Ti4Mo3 [R-3m], (10-11) surface, 11.3 Å film by hybrid DFT (HSE06) → average DOS within approximately ±0.2 eV of the Fermi level 0.903 states/eV per atom
SrZn2Al2 [I4/mmm], (100) surface, 8.4 Å film by TM → work function 3.7 eV
ScNi8P2 [C2/m], (001) surface, 6.7 Å film by vdW-DF-cx → average DOS within approximately ±0.2 eV of the Fermi level 0.631 states/eV per atom
Mn2NbHf [P4/mmm, no. 123], Zr on the Nb site (Zr_Nb), 1-in-8 replacement by r²SCAN+rVV10 (remark: doubtful: it includes the strain energy of another functional's geometry) → substitutional energy 0.4 eV
Cu2SiSe4 [I-42m, no. 121], (101) face, 14.2 Å thick film by DFT (r2SCAN) → calculated bandgap 0.0 eV
SnWS3Se [Imm2, no. 44], (110) face, 5.1 Å thick film by r²SCAN+SOC (remark: doubtful) → average DOS within approximately ±0.2 eV of the Fermi level 0.345 states/eV per atom
BaAl2Te4 [P4/nbm], (101) surface, 13.1 Å film by HISS → ionisation energy 6.1 eV
Pb3GeSe4 [Pm, no. 6] by rVV10 → cell volume per atom 31 A^3/atom